Computed values

Crystal, Symmetry, Functional, Result
rhombohedral Pb₂Y₂ZnW₂O₁₂, #148, GGA-PBEsol, ρ_calc 8.528 g/cm3; mean nearest-neighbour distance 2.028 Å; cell length a 5.580 Å; length of lattice vector c 26.38 Å; mean bond length between the Y site and its 9 nearest neighbours 2.464 Å
tetragonal CdSnO₂Br₂, #99, r²SCAN+rVV10, ρ_calc 6.079 g/cm3; mean nearest-neighbour distance 2.448 Å; cell length a 3.738 Å; length of lattice vector c 8.270 Å; mean bond length between the Cd site and its 4 nearest neighbours 2.364 Å